crystal, case, functional, remark, energy of the final state relative to the neutral site alone and NH3 in the gas [eV]
intact Ga–O bond near the amorphous HfO2/amorphous InGa3Zn2O8 interface, "2.2 Å into the amorphous InGa3Zn2O8 from interface 1, total charge 0, reaction: Ga-O + NH3 → Ga-NH2 + H-O", HISS, one path at one site in one model; an end point may not be fully relaxed; the end is hardly a minimum; the products have a lower arrangement; not checked against measurements, 1.52